DFT results

## diamond cubic Si, Si self-interstitial neighboring substitutional Sb (Si$_{\mathrm{i}}$–Sb$_{\mathrm{Si}}$), charge 0, spin 1/2, about Cs symmetry, nucleus: Si with 4 Si at 2.30 to 2.36 Å, 3.69 Å from the atom with the most spin, mean of 2 alike
HSE06 results
remark: the isotropic part lacks core polarization
principal ²⁹Si hyperfine value (smallest in size): -32.2 MHz
principal ²⁹Si hyperfine value (middle in size): -32.9 MHz
principal ²⁹Si hyperfine value (largest in size): -38.6 MHz